At the r²SCAN+U level, MnAl2GeO6 (R3) shows an E_form of -2.65 eV atom⁻¹.

At the HSE06 level, Ca3Si2C2 (Cmmm) shows an E_form of -0.30 eV atom⁻¹.

At the r²SCAN+rVV10 level, ScSbSe3 (P63/m) shows an E_form of -1.10 eV atom⁻¹.

At the r²SCAN level, TbNiC2 (Amm2) shows an E_form of -0.45 eV atom⁻¹.